Relaxed structures from a DFT study of Ca on Ga's site in Ga3AlAs4 (P-43m)

They can include metastable forms and reference structures, such as a clean host or a free molecule. Learned potentials proposed many of the starting structures, and made any amorphous part.

A periodic cell (Al6As24CaGa17, charge -1), relaxed in r2SCAN:
48
Lattice="-5.6712 -5.6712 5.6712 -5.6712 5.6712 5.6712 -5.6712 0 -11.3425" pbc="T T T"
As -9.957 -1.463 -7.051
As -7.23 1.224 -6.944
Ga -8.474 -2.882 -5.677
Ga -8.54 2.787 -5.663
Al -5.701 -0.06 -5.623
As -9.797 -4.427 -4.385
As -4.242 1.395 -4.265
As -12.752 4.253 -4.255
As -7.094 -1.46 -4.196
As -9.949 1.414 -4.23
Ca -11.351 -2.787 -2.816
Ga -5.678 -2.832 -2.775
Ga -2.834 -0.01 -2.838
Ga -8.458 0.05 -2.81
Ga -11.342 2.835 -2.832
As -7.106 -4.265 -1.408
As -4.252 -1.407 -1.397
As -12.735 1.411 -1.438
As -7.034 1.463 -1.417
As -9.926 4.256 -1.418
As -9.746 -1.231 -1.232
Ga -8.466 -2.813 0.048
Al -5.663 0.011 0.011
Al -11.309 0.052 0.045
Ga -8.51 2.84 -0.011
As -12.725 -1.46 1.378
As -4.231 1.407 1.408
As -7.085 4.264 1.395
As -7.057 -1.404 1.462
As -9.928 1.474 1.465
Ga -11.314 -2.834 2.796
Ga -14.133 -0.062 2.802
Ga -8.503 0.022 2.834
Ga -5.659 2.841 2.776
Ga -5.693 -2.839 2.873
Ga -2.88 -0.071 2.862
As -9.949 -1.401 4.209
As -7.078 1.474 4.204
As -4.243 4.214 4.2
As -7.097 -4.276 4.262
Ga -8.543 -2.814 5.621
Al -5.697 0.052 5.626
Al -5.637 5.616 5.626
Al -11.346 0.01 5.66
Ga -8.497 2.84 5.677
As -7.253 -1.24 6.902
As -9.968 1.459 7.087
Ga -8.546 0.043 8.476

A periodic cell (Al6As24CaGa17, charge +1), relaxed in r2SCAN with forces of up to 0.14 eV/Å left:
48
Lattice="-5.6712 -5.6712 5.6712 -5.6712 5.6712 5.6712 -5.6712 0 -11.3425" pbc="T T T"
Ga -8.458 -0.025 -8.473
As -9.882 -1.464 -7.08
As -7.07 1.398 -7.096
Ga -8.498 -2.95 -5.661
Al -5.703 -0.03 -5.694
Ga -8.519 2.718 -5.685
Al -11.311 5.65 -5.643
As -7.078 -1.476 -4.261
As -9.953 -4.252 -4.238
As -9.948 1.347 -4.219
As -4.266 1.355 -4.237
As -12.745 4.227 -4.247
Ga -5.676 -2.827 -2.779
Ca -11.346 -2.2 -2.804
Ga -2.832 -0.055 -2.837
Ga -8.416 -0.001 -2.84
Ga -11.342 2.804 -2.833
As -12.735 1.344 -1.452
As -4.247 -1.429 -1.392
As -7.034 1.442 -1.407
As -9.935 4.229 -1.425
As -9.549 -1.16 -1.004
Al -5.661 -0.018 0.018
Ga -8.513 2.827 -0.033
Ga -8.413 -2.96 0.111
Al -11.363 0.033 0.106
As -12.805 -1.462 1.401
As -4.243 1.382 1.431
As -7.089 4.241 1.393
As -7.039 -1.412 1.485
As -9.91 1.468 1.457
Ga -11.34 -2.835 2.776
Ga -14.232 -0.017 2.792
Ga -8.499 0.009 2.834
Ga -5.657 2.844 2.78
Ga -5.671 -2.845 2.887
As -7.076 -4.314 4.238
As -9.971 -1.412 4.174
As -12.764 1.377 4.236
As -7.092 1.457 4.222
As -4.263 4.203 4.265
Ga -8.597 -2.945 5.549
Al -11.345 -0.022 5.648
Al -5.642 0.019 5.577
Ga -8.491 2.824 5.699
As -7.437 -1.184 6.698
As -9.974 1.441 7.072
Ga -8.593 -0.002 8.499

A periodic cell (Al6As24CaGa17, charge +1, atomic moments summing to 1.1 μB), relaxed in r2SCAN:
48
Lattice="-5.6712 -5.6712 5.6712 -5.6712 5.6712 5.6712 -5.6712 0 -11.3425" pbc="T T T"
As -7.28 1.172 -6.921
Ga -8.526 -2.913 -5.661
Ga -8.566 2.794 -5.657
Al -5.661 -0.087 -5.65
As -9.95 -4.267 -4.251
As -4.258 1.375 -4.267
As -7.082 -1.498 -4.246
As -9.964 1.384 -4.223
Ga -8.412 0.029 -2.889
Ga -2.84 -0.046 -2.859
Ga -5.678 -2.854 -2.787
Ga -11.367 2.828 -2.829
Ca -11.544 -2.543 -2.638
As -4.248 -1.435 -1.417
As -12.76 1.387 -1.441
As -7.033 1.439 -1.436
As -9.919 4.228 -1.444
As -9.61 -1.157 -1.134
Ga -8.437 -2.922 0.046
Al -16.987 -0.009 0.001
Al -5.663 -0.02 -0.017
Ga -8.498 2.821 -0.041
Al -11.355 0.057 0.061
As -12.77 -1.45 1.378
As -7.061 -1.422 1.431
As -4.258 1.388 1.407
As -9.907 1.457 1.439
As -7.089 4.239 1.383
Ga -5.706 -2.87 2.841
Ga -11.331 -2.839 2.775
Ga -2.883 -0.093 2.809
Ga -14.207 -0.014 2.776
Ga -8.498 -0.005 2.809
Ga -5.667 2.841 2.782
As -7.096 -4.311 4.228
As -4.275 -1.499 4.247
As -9.945 -1.418 4.187
As -12.763 1.363 4.232
As -7.087 1.442 4.196
As -4.26 4.225 4.229
Ga -8.572 -2.917 5.571
Al -11.343 -0.027 5.645
Al -5.633 0.032 5.577
Ga -8.487 2.824 5.657
As -7.37 -1.178 6.758
As -9.967 1.445 7.048
As -7.079 4.232 7.07
Ga -8.586 0.046 8.49

A periodic cell (Al6As24CaGa17, charge +3), relaxed in r2SCAN with forces of up to 0.14 eV/Å left:
48
Lattice="-5.6712 -5.6712 5.6712 -5.6712 5.6712 5.6712 -5.6712 0 -11.3425" pbc="T T T"
As -7.547 1.016 -6.802
Ga -8.642 -2.829 -5.658
Al -5.695 -0.073 -5.655
Ga -8.688 2.825 -5.6
As -12.51 -1.713 -4.413
As -7.091 -1.501 -4.258
As -10.476 -3.758 -4.248
As -10.017 1.365 -4.188
Ga -2.876 -0.057 -2.943
Ga -8.37 0.082 -2.94
Ga -5.621 -2.816 -2.792
Ga -14.078 -0.132 -2.84
Ga -11.43 2.833 -2.832
Ca -11.501 -2.656 -1.754
As -6.994 1.479 -1.461
As -7.051 -4.218 -1.414
As -4.229 -1.411 -1.424
As -12.81 1.417 -1.394
As -9.972 4.23 -1.449
As -9.5 -0.949 -1.078
Ga -8.45 2.837 -0.052
Al -5.639 0.012 -0.032
Ga -8.423 -2.824 0.051
Al -11.335 0.188 0.09
As -9.953 -4.238 1.33
As -12.749 -1.422 1.33
As -6.974 -1.43 1.429
As -4.258 1.462 1.375
As -7.066 4.252 1.361
As -9.84 1.488 1.461
Ga -2.939 -0.097 2.682
Ga -5.628 -2.984 2.784
Ga -11.277 -2.786 2.792
Ga -8.424 -0.005 2.808
Ga -5.674 2.851 2.817
Ga -14.03 -0.137 2.996
As -7.161 -4.313 4.109
As -4.301 -1.502 4.151
As -9.873 -1.392 4.194
As -7.042 1.402 4.233
Ga -8.501 -2.898 5.541
Al -5.759 -5.56 5.642
Al -5.621 -0.05 5.59
Al -11.29 -0.03 5.644
Ga -8.463 2.812 5.619
As -9.797 1.322 7.035
As -7.078 4.244 7.034
As -9.953 -1.378 9.946

A periodic cell (Al6As24CaGa17, atomic moments summing to 0.6 μB), relaxed in r2SCAN with forces of up to 0.12 eV/Å left:
48
Lattice="-5.6712 -5.6712 5.6712 -5.6712 5.6712 5.6712 -5.6712 0 -11.3425" pbc="T T T"
As -7.158 1.297 -7.064
Ga -8.507 -2.911 -5.714
Al -5.731 -0.053 -5.681
Ga -8.523 2.764 -5.72
As -9.872 -4.399 -4.394
As -9.958 1.402 -4.276
As -4.279 1.373 -4.269
As -7.106 -1.481 -4.247
Ga -2.842 -0.03 -2.858
Ga -8.412 0.095 -2.906
Ga -11.345 2.828 -2.864
Ga -5.685 -2.819 -2.785
Ca -11.053 -2.628 -2.638
As -12.759 1.394 -1.488
As -4.259 -1.417 -1.41
As -7.028 1.477 -1.431
As -9.94 4.242 -1.441
As -9.509 -0.993 -0.991
Al -5.663 0.006 -0.006
Ga -8.523 2.842 -0.026
Ga -8.429 -2.913 0.082
Al -11.411 0.096 0.078
As -12.754 -1.477 1.376
As -4.24 1.399 1.394
As -7.093 4.245 1.385
As -7.045 -1.413 1.456
As -9.93 1.472 1.458
Ga -11.287 -2.804 2.799
Ga -14.189 -0.055 2.763
Ga -2.852 -0.057 2.818
Ga -8.5 0.014 2.831
Ga -5.655 2.829 2.775
Ga -5.658 -2.868 2.86
As -7.102 -4.288 4.225
As -9.918 -1.405 4.226
As -12.78 1.381 4.22
As -7.075 1.446 4.2
As -4.241 4.213 4.192
As -4.264 -1.45 4.254
Ga -8.509 -2.849 5.63
Al -11.355 -0.012 5.649
Al -5.717 -0.002 5.619
Ga -8.51 2.809 5.649
Al -5.673 5.6 5.6
As -7.156 -1.373 6.972
As -9.957 1.425 7.056
As -7.095 4.223 7.054
Ga -8.532 -0.018 8.421

A periodic cell (Al6As24CaGa17, atomic moments summing to 0.6 μB), relaxed in r2SCAN with forces of up to 0.11 eV/Å left:
48
Lattice="-5.6712 -5.6712 5.6712 -5.6712 5.6712 5.6712 -5.6712 0 -11.3425" pbc="T T T"
As -7.252 1.254 -6.978
Ga -8.539 -2.89 -5.673
Ga -8.58 2.786 -5.672
Al -5.741 -0.048 -5.643
As -9.915 -4.337 -4.316
As -4.294 1.401 -4.256
As -7.118 -1.474 -4.22
As -9.998 1.417 -4.232
Ga -8.425 0.106 -2.895
Ga -5.703 -2.816 -2.757
Ga -2.867 -0.008 -2.834
Ga -11.381 2.848 -2.824
Ca -11.192 -2.646 -2.509
As -4.277 -1.402 -1.389
As -12.788 1.415 -1.446
As -7.045 1.493 -1.412
As -9.957 4.263 -1.42
As -9.531 -0.986 -1.005
Al -5.68 0.025 0.014
Ga -8.531 2.865 -0.009
Ga -8.442 -2.885 0.091
Al -11.413 0.115 0.095
As -12.771 -1.46 1.385
As -1.451 -1.418 1.422
As -4.269 1.421 1.425
As -7.11 4.266 1.415
As -7.062 -1.393 1.476
As -9.936 1.491 1.477
Ga -11.312 -2.787 2.819
Ga -14.206 -0.037 2.773
Ga -5.685 2.848 2.815
Ga -5.697 -2.859 2.888
Ga -2.912 -0.058 2.852
Ga -8.517 0.027 2.853
As -9.939 -1.389 4.25
As -12.799 1.388 4.244
As -7.105 1.463 4.237
As -4.279 4.241 4.236
As -7.133 -4.273 4.26
As -4.311 -1.451 4.289
Ga -8.535 -2.824 5.662
Al -11.37 0.005 5.674
Al -5.745 0.013 5.655
Ga -8.531 2.836 5.686
Al -5.692 5.646 5.656
As -7.185 -1.352 7.014
As -9.981 1.443 7.088
Ga -8.563 0.006 8.462

A periodic cell (Al6As24CaGa17, atomic moments summing to 0.6 μB), relaxed in r2SCAN with forces of up to 0.16 eV/Å left:
48
Lattice="-5.6712 -5.6712 5.6712 -5.6712 5.6712 5.6712 -5.6712 0 -11.3425" pbc="T T T"
Ga -8.499 -0.047 -8.479
As -9.91 -1.46 -7.058
As -7.118 1.335 -7.06
Ga -8.495 -2.933 -5.661
Al -5.704 -0.041 -5.672
Ga -8.527 2.736 -5.686
Al -11.312 5.637 -5.669
As -9.906 -4.32 -4.273
As -12.752 4.233 -4.255
As -7.084 -1.47 -4.242
As -9.951 1.371 -4.231
As -4.26 1.367 -4.248
Ga -5.674 -2.82 -2.778
Ca -11.328 -2.393 -2.792
Ga -8.42 0.03 -2.846
Ga -2.831 -0.041 -2.839
Ga -11.345 2.818 -2.836
As -4.243 -1.423 -1.388
As -12.741 1.369 -1.448
As -7.028 1.448 -1.417
As -9.932 4.233 -1.42
As -9.584 -1.15 -1.059
Al -5.663 -0.011 0.016
Ga -8.512 2.82 -0.025
Ga -8.421 -2.92 0.095
Al -11.352 0.048 0.087
As -12.781 -1.462 1.383
As -4.246 1.388 1.425
As -7.092 4.25 1.381
As -7.05 -1.415 1.476
As -9.923 1.469 1.466
Ga -11.335 -2.825 2.779
Ga -14.191 -0.042 2.801
Ga -8.502 0.012 2.836
Ga -5.663 2.855 2.775
Ga -5.675 -2.832 2.887
As -7.083 -4.3 4.246
As -9.961 -1.418 4.188
As -12.763 1.384 4.241
As -7.08 1.47 4.202
As -4.256 4.209 4.241
Ga -8.584 -2.906 5.576
Al -5.676 0.034 5.593
Al -11.341 -0.011 5.651
Ga -8.495 2.816 5.689
As -7.374 -1.208 6.775
As -9.979 1.447 7.086
Ga -8.582 0.014 8.492

A periodic cell (Al6As24CaGa17, charge +1, atomic moments summing to 1.1 μB), relaxed in r2SCAN:
48
Lattice="-5.6712 -5.6712 5.6712 -5.6712 5.6712 5.6712 -5.6712 0 -11.3425" pbc="T T T"
Ga -8.501 -0.045 -8.479
As -9.914 -1.473 -7.073
As -7.134 1.334 -7.044
Ga -8.488 -2.908 -5.666
Al -5.692 -0.036 -5.672
Ga -8.523 2.76 -5.678
Al -11.32 5.641 -5.666
As -9.883 -4.323 -4.293
As -12.755 4.238 -4.252
As -7.075 -1.471 -4.249
As -9.95 1.388 -4.224
As -4.255 1.365 -4.247
Ga -8.41 0.039 -2.873
Ga -5.675 -2.83 -2.784
Ca -11.348 -2.425 -2.82
Ga -2.833 -0.047 -2.837
Ga -11.341 2.841 -2.834
As -4.246 -1.431 -1.396
As -12.73 1.386 -1.447
As -7.036 1.442 -1.409
As -9.924 4.239 -1.419
As -9.571 -1.128 -1.059
Al -5.66 -0.017 0.008
Ga -8.509 2.826 -0.021
Ga -8.425 -2.936 0.085
Al -11.372 0.051 0.092
As -12.77 -1.469 1.398
As -4.252 1.378 1.434
As -7.092 4.239 1.396
As -7.056 -1.418 1.462
As -9.912 1.458 1.46
Ga -11.327 -2.849 2.791
Ga -14.185 -0.039 2.806
Ga -8.503 -0.001 2.833
Ga -5.663 2.842 2.787
Ga -5.684 -2.852 2.875
As -7.083 -4.306 4.245
As -9.953 -1.417 4.206
As -12.757 1.376 4.239
As -7.095 1.453 4.214
As -4.261 4.203 4.252
Ga -8.586 -2.937 5.581
Al -5.632 0.045 5.583
Al -11.347 -0.019 5.664
Ga -8.497 2.827 5.689
As -7.432 -1.136 6.732
As -9.971 1.442 7.078
Ga -8.598 0.04 8.538

A periodic cell (Al6As24CaGa17, atomic moments summing to 0.6 μB), relaxed in r2SCAN with forces of up to 0.15 eV/Å left:
48
Lattice="-5.6712 -5.6712 5.6712 -5.6712 5.6712 5.6712 -5.6712 0 -11.3425" pbc="T T T"
Ga -8.518 -0.05 -8.49
As -9.934 -1.452 -7.066
As -7.148 1.31 -7.044
Ga -8.515 -2.925 -5.678
Al -5.713 -0.049 -5.672
Ga -8.545 2.743 -5.693
As -9.904 -4.338 -4.296
As -4.269 1.368 -4.254
As -7.093 -1.481 -4.246
As -9.972 1.379 -4.242
Ga -8.415 0.057 -2.879
Ga -5.677 -2.82 -2.778
Ga -2.834 -0.037 -2.843
Ga -11.356 2.824 -2.839
Ca -11.234 -2.474 -2.683
As -12.763 1.377 -1.463
As -4.248 -1.42 -1.394
As -7.028 1.46 -1.423
As -9.935 4.236 -1.429
As -9.523 -1.062 -1.002
Al -5.661 -0.001 0.01
Ga -8.512 2.835 -0.027
Ga -8.419 -2.928 0.093
Al -11.385 0.078 0.089
As -12.777 -1.473 1.372
As -4.245 1.399 1.414
As -7.09 4.253 1.382
As -7.051 -1.408 1.471
As -9.92 1.474 1.462
Ga -11.321 -2.815 2.781
Ga -14.191 -0.049 2.781
Ga -8.503 0.015 2.841
Ga -5.664 2.849 2.779
Ga -5.677 -2.848 2.881
As -7.099 -4.294 4.244
As -9.95 -1.416 4.2
As -12.768 1.379 4.23
As -7.081 1.467 4.202
As -4.256 4.219 4.226
Ga -8.559 -2.871 5.598
Al -11.343 -0.009 5.65
Al -5.716 0.016 5.609
Ga -8.501 2.815 5.681
Al -5.656 5.633 5.656
As -7.274 -1.298 6.876
As -9.978 1.443 7.078
As -7.092 4.235 7.081
Ga -8.569 -0.002 8.451

A periodic cell (Al12As48CaGa35, charge -1), relaxed in r2SCAN:
96
Lattice="5.6712 11.3425 5.6712 5.6712 5.6712 -11.3425 -5.6712 11.3425 -5.6712" pbc="T T T"
Ga 0.002 14.182 -14.176
As 1.412 15.608 -12.76
As 4.246 18.418 -12.761
Ga 2.823 14.176 -11.351
Al -0.038 16.966 -11.302
Al 5.663 17.001 -11.348
Ga 2.87 19.869 -11.313
As 4.106 10.069 -10.08
As 1.388 12.783 -9.94
As -1.43 15.558 -9.883
As 4.252 15.583 -9.927
As 1.413 18.423 -9.938
As 7.075 18.412 -9.922
As 4.284 21.267 -9.902
Ca 5.678 8.503 -8.491
Ga -2.818 11.336 -8.511
Ga 2.796 11.365 -8.538
Ga 0.004 14.168 -8.512
Ga 5.67 14.157 -8.508
Ga 2.83 17.006 -8.515
Ga 5.67 19.842 -8.505
Ga 2.837 22.685 -8.505
Ga 8.501 22.677 -8.508
As 1.43 9.909 -7.089
As -1.369 12.742 -7.117
As 4.25 12.74 -7.089
As 1.418 15.586 -7.093
As 7.087 15.58 -7.089
As 4.257 18.413 -7.093
As 9.924 18.416 -7.079
As 1.409 21.259 -7.097
As 7.059 21.26 -7.11
As 4.252 24.105 -7.084
As 4.098 6.915 -6.934
As 7.248 10.095 -6.924
Al -0.012 5.667 -5.652
Al 0.013 11.323 -5.684
Ga -2.797 14.127 -5.705
Ga 2.836 14.165 -5.677
Ga 8.518 14.177 -5.659
Al -0.004 16.988 -5.676
Al 5.674 17 -5.669
Ga 2.837 19.839 -5.687
Ga 8.474 19.862 -5.702
Al 5.667 22.68 -5.677
Ga 2.795 8.457 -5.633
Al 5.7 11.38 -5.629
As -4.111 12.591 -4.409
As -1.374 9.892 -4.271
As 4.255 9.912 -4.271
As 1.419 12.741 -4.256
As -1.423 15.583 -4.256
As 4.251 15.585 -4.254
As 9.93 15.605 -4.251
As 1.425 18.404 -4.279
As 7.089 18.416 -4.257
As 4.257 21.254 -4.266
As 1.377 7.074 -4.207
As 7.081 12.797 -4.208
Ga -2.797 11.295 -2.87
Ga 0.031 19.84 -2.87
Ga 0.002 2.821 -2.822
Ga 2.818 5.65 -2.827
Ga -0.01 8.501 -2.828
Ga 5.662 8.492 -2.844
Ga 2.833 11.311 -2.841
Ga -0.005 14.159 -2.839
Ga 5.639 14.169 -2.8
Ga -2.786 17.048 -2.808
Ga 2.833 16.997 -2.836
Ga 8.46 16.962 -2.807
Ga 5.678 19.841 -2.839
As 1.434 21.232 -1.465
As 1.414 4.238 -1.395
As -1.432 7.114 -1.443
As 4.249 7.069 -1.416
As 1.412 9.912 -1.412
As 4.231 12.732 -1.408
As 1.411 15.581 -1.414
As 7.036 15.566 -1.394
As 4.257 18.416 -1.423
As -1.37 18.47 -1.419
Al -0.035 5.697 -0.036
Ga 2.829 8.486 0.005
Al 5.667 11.328 0
Ga 2.825 14.16 0.011
Ga 8.496 14.172 0.007
Al 0.007 17.014 0
Ga 2.845 19.842 -0.01
Al 0.033 22.635 -0.043
As 1.416 7.065 1.417
As 4.252 9.913 1.413
As 7.083 12.742 1.42
As 4.249 15.579 1.425
As 1.42 18.433 1.415
Ga 2.837 11.333 2.839

A periodic cell (Al12As48CaGa35, atomic moments summing to 0.6 μB), relaxed in r2SCAN:
96
Lattice="5.6712 11.3425 5.6712 5.6712 5.6712 -11.3425 -5.6712 11.3425 -5.6712" pbc="T T T"
Ga 0.007 14.192 -14.173
As 1.416 15.623 -12.757
Al 5.63 11.359 -11.361
Ga 2.837 8.518 -11.339
Al 0.001 11.349 -11.342
Ga 2.828 14.191 -11.35
Al -0.05 16.987 -11.32
Al 5.67 17.02 -11.337
Ga 2.914 19.825 -11.261
As 4.182 10.008 -9.998
As 1.403 12.787 -9.94
As 7.08 12.765 -9.931
As -1.423 15.577 -9.886
As 4.254 15.601 -9.925
As 1.404 18.425 -9.925
As 7.087 18.43 -9.917
As 4.31 21.287 -9.87
Ga 0.01 8.511 -8.502
Ga -2.81 11.352 -8.509
Ga 2.808 11.355 -8.544
Ga 0.015 14.18 -8.513
Ga 5.674 14.184 -8.498
Ga 2.84 17.017 -8.503
Ga 5.702 19.845 -8.473
Ga 2.838 22.694 -8.486
Ca 5.911 8.63 -8.329
As 1.43 9.926 -7.084
As -1.362 12.755 -7.113
As 4.242 12.76 -7.095
As 1.421 15.599 -7.091
As 7.092 15.602 -7.083
As 4.263 18.428 -7.083
As 1.415 21.269 -7.084
As 7.093 21.278 -7.081
As 4.259 24.118 -7.079
As 4.149 6.987 -6.99
As 7.437 10.299 -6.726
Ga 2.833 2.841 -5.657
Al -0.009 5.681 -5.651
Ga -2.82 8.513 -5.672
Al 0.017 11.339 -5.674
Ga -2.806 14.14 -5.717
Ga 2.837 14.184 -5.668
Ga 8.516 14.196 -5.659
Al 0.003 17.012 -5.68
Al 5.678 17.017 -5.658
Ga 2.843 19.85 -5.674
Ga 2.799 8.463 -5.648
Al 5.637 11.433 -5.58
As -4.135 12.625 -4.4
As -1.366 9.9 -4.26
As 4.237 9.918 -4.257
As 1.419 12.762 -4.251
As -1.414 15.588 -4.268
As 1.426 18.42 -4.271
As 4.264 21.267 -4.258
As 1.393 7.08 -4.213
As 7.095 12.824 -4.187
As 4.256 15.6 -4.248
As 9.933 15.611 -4.246
As 7.094 18.43 -4.248
Ga -2.809 11.303 -2.882
Ga -2.746 17.102 -2.865
Ga 0.05 19.876 -2.869
Ga 0.007 2.837 -2.824
Ga -2.832 5.676 -2.832
Ga 2.825 5.663 -2.823
Ga 0.005 8.503 -2.82
Ga 5.667 8.513 -2.834
Ga 2.828 11.339 -2.827
Ga 0.004 14.185 -2.832
Ga 5.645 14.206 -2.783
Ga 2.84 17.018 -2.834
Ga 8.481 16.993 -2.81
As 1.414 4.256 -1.396
As -1.426 7.119 -1.428
As 4.251 7.089 -1.415
As 1.411 9.93 -1.407
As -1.419 12.752 -1.429
As 4.239 12.754 -1.404
As 1.421 15.6 -1.413
As 7.066 15.596 -1.385
As 4.26 18.431 -1.417
As -1.348 18.5 -1.412
As 1.447 21.259 -1.445
Ga 2.838 8.513 0.002
Al 5.673 11.349 0.003
Ga 2.834 14.18 0.014
Al 0.019 17.025 0.001
Al 0.017 22.652 -0.036
As 4.261 9.932 1.414
As 7.091 12.758 1.425
As 4.254 15.596 1.427
As 1.426 18.444 1.421
Ga 2.845 11.347 2.84
As 4.26 12.759 4.26

A periodic cell (Al6As24CaGa17, atomic moments summing to 0.6 μB), relaxed in r2SCAN with forces of up to 0.13 eV/Å left:
48
Lattice="-5.6712 -5.6712 5.6712 -5.6712 5.6712 5.6712 -5.6712 0 -11.3425" pbc="T T T"
As -9.926 -1.533 -7.08
As -9.87 4.178 -7.139
As -7.331 1.024 -6.766
Ga -8.467 -2.933 -5.654
Al -5.595 -0.154 -5.578
Ga -8.528 2.798 -5.609
As -9.853 -4.373 -4.294
As -4.201 1.361 -4.257
As -12.701 4.205 -4.268
As -7.067 -1.528 -4.186
As -9.923 1.365 -4.203
Ga -5.645 2.762 -2.871
Ca -11.721 -2.897 -2.806
Ga -8.46 -0.05 -2.8
Ga -2.799 -0.066 -2.843
Ga -11.333 2.79 -2.807
As -4.215 -1.465 -1.41
As -9.841 -1.414 -1.361
As -12.714 1.355 -1.413
As -7.03 1.378 -1.418
As -9.877 4.194 -1.425
Ga -8.465 -2.857 0
Al -16.921 -0.069 -0.026
Al -11.249 -0.027 0.013
Al -5.627 -0.049 -0.003
Ga -8.468 2.778 -0.007
As -12.694 -1.476 1.395
As -7.053 -1.449 1.422
As -9.891 1.406 1.446
As -4.2 1.368 1.406
As -7.052 4.217 1.387
Ga -5.693 -2.888 2.831
Ga -14.129 -0.069 2.799
Ga -2.857 -0.144 2.815
Ga -8.469 -0.031 2.821
Ga -5.632 2.81 2.774
Ga -11.318 2.762 2.893
As -9.926 -1.456 4.194
As -7.043 1.427 4.19
As -7.052 -4.333 4.251
As -12.746 1.347 4.267
Ga -8.52 -2.894 5.584
Al -5.596 0.031 5.585
Al -11.309 -0.043 5.655
Ga -8.457 2.795 5.663
As -7.286 -1.182 6.785
As -9.932 1.419 7.071
Ga -8.522 0.027 8.493

A periodic cell (Al6As24CaGa17, net moment 1 μB), relaxed in HSE06:
48
Lattice="-5.6712 -5.6712 5.6712 -5.6712 5.6712 5.6712 -5.6712 0 -11.3425" pbc="T T T"
As -7.155 1.303 -7.053
Ga -8.507 -2.913 -5.719
Al -5.733 -0.053 -5.677
Ga -8.539 2.759 -5.719
As -9.869 -4.384 -4.374
As -7.099 -1.497 -4.251
As -9.967 1.395 -4.27
As -4.274 1.369 -4.277
Ga -2.832 -0.022 -2.856
Ga -8.408 0.085 -2.917
Ga -11.342 2.836 -2.863
Ga -5.679 -2.824 -2.779
Ca -11.088 -2.629 -2.639
As -12.748 1.395 -1.492
As -4.243 -1.415 -1.408
As -7.033 1.466 -1.433
As -9.94 4.254 -1.438
As -9.516 -1.002 -1.005
Al -5.663 0 -0.012
Ga -8.518 2.846 -0.033
Ga -8.424 -2.916 0.075
Al -11.41 0.093 0.079
As -12.753 -1.492 1.365
As -7.055 -1.406 1.449
As -4.231 1.389 1.381
As -7.091 4.248 1.381
As -9.925 1.472 1.451
Ga -11.291 -2.816 2.793
Ga -14.18 -0.064 2.756
Ga -8.503 0.015 2.834
Ga -2.855 -0.049 2.836
Ga -5.652 2.822 2.761
Ga -5.675 -2.866 2.858
As -7.1 -4.288 4.243
As -9.924 -1.413 4.222
As -12.781 1.372 4.215
As -7.077 1.457 4.198
As -4.25 4.208 4.186
As -4.275 -1.457 4.255
Ga -8.505 -2.835 5.637
Al -11.35 -0.011 5.646
Al -5.72 0.002 5.613
Al -5.657 5.61 5.61
Ga -8.502 2.816 5.665
As -7.15 -1.36 6.979
As -9.963 1.427 7.064
As -7.091 4.246 7.064
Ga -8.534 -0.015 8.428

A periodic cell (Al6As24CaGa17, charge -1), relaxed in HSE06:
48
Lattice="-5.6712 -5.6712 5.6712 -5.6712 5.6712 5.6712 -5.6712 0 -11.3425" pbc="T T T"
As -7.084 -1.414 -9.925
As -9.956 -1.465 -7.051
As -7.219 1.236 -6.944
Ga -8.471 -2.883 -5.68
Ga -8.545 2.787 -5.66
Al -5.699 -0.06 -5.624
As -9.806 -4.418 -4.384
As -4.239 1.395 -4.271
As -7.088 -1.465 -4.198
As -9.949 1.405 -4.226
Ca -11.349 -2.79 -2.818
Ga -5.677 -2.83 -2.763
Ga -8.455 0.042 -2.81
Ga -2.835 -0.01 -2.837
Ga -11.342 2.833 -2.835
As -4.249 -1.402 -1.386
As -12.733 1.406 -1.442
As -7.034 1.467 -1.423
As -9.925 4.257 -1.418
As -9.758 -1.239 -1.24
Ga -8.466 -2.812 0.041
Al -5.672 0.012 0.01
Al -11.312 0.05 0.045
Ga -8.512 2.835 -0.009
As -12.727 -1.463 1.378
As -4.229 1.399 1.404
As -7.088 4.27 1.386
As -7.063 -1.402 1.461
As -9.937 1.476 1.468
Ga -11.308 -2.831 2.794
Ga -14.139 -0.059 2.797
Ga -8.503 0.03 2.835
Ga -5.658 2.843 2.763
Ga -5.701 -2.836 2.877
Ga -2.876 -0.063 2.87
As -9.944 -1.399 4.21
As -7.069 1.478 4.201
As -4.247 4.211 4.198
As -7.099 -4.279 4.268
As -12.778 1.398 4.265
Ga -8.541 -2.812 5.625
Al -5.696 0.05 5.625
Al -5.638 5.615 5.628
Al -11.339 0.012 5.661
Ga -8.495 2.835 5.678
As -7.241 -1.246 6.911
As -9.972 1.464 7.093
Ga -8.548 0.04 8.475

A periodic cell (Al6As24CaGa17, net moment 1 μB), relaxed in HSE06:
48
Lattice="-5.6712 -5.6712 5.6712 -5.6712 5.6712 5.6712 -5.6712 0 -11.3425" pbc="T T T"
As -7.189 1.28 -7.027
Ga -8.524 -2.91 -5.691
Al -5.729 -0.052 -5.667
Ga -8.552 2.765 -5.701
As -9.897 -4.359 -4.334
As -9.976 1.4 -4.258
As -4.275 1.371 -4.263
As -7.101 -1.486 -4.245
Ga -8.412 0.087 -2.908
Ga -5.685 -2.825 -2.779
Ga -2.838 -0.023 -2.841
Ga -11.353 2.83 -2.84
Ca -11.16 -2.611 -2.603
As -12.767 1.399 -1.467
As -4.255 -1.418 -1.403
As -7.033 1.467 -1.426
As -9.942 4.255 -1.432
As -9.517 -1.01 -1.005
Al -5.661 0.007 -0.002
Ga -8.52 2.848 -0.029
Ga -8.426 -2.917 0.082
Al -11.409 0.093 0.085
As -12.763 -1.479 1.377
As -4.249 1.405 1.405
As -7.098 4.253 1.388
As -7.055 -1.403 1.453
As -9.925 1.472 1.454
Ga -11.3 -2.81 2.796
Ga -2.874 -0.057 2.841
Ga -14.19 -0.049 2.767
Ga -8.505 0.016 2.838
Ga -5.669 2.838 2.785
Ga -5.678 -2.859 2.867
As -7.103 -4.281 4.247
As -9.932 -1.408 4.225
As -12.777 1.375 4.227
As -7.088 1.457 4.211
As -4.258 4.222 4.209
As -4.286 -1.452 4.275
Ga -8.525 -2.84 5.636
Al -5.73 0.007 5.629
Al -5.666 5.626 5.634
Al -11.352 -0.008 5.654
Ga -8.505 2.826 5.676
As -7.185 -1.35 6.971
As -9.969 1.434 7.07
As -7.091 4.243 7.082
Ga -8.548 -0.005 8.442
